Simulation summary

formula, symmetry, case, theory, result
ZrTiSe2Te2, Pm, "sheet, 2 layers", LDA, density of states N(E) averaged over approximately EF ± 0.2 eV 0.289 states/eV per atom
(112̄0) SnZr₄C₂Sb surface, P6̄m2, 5.1 Å film, r2SCAN, surface energy γ 1.81 J/m^2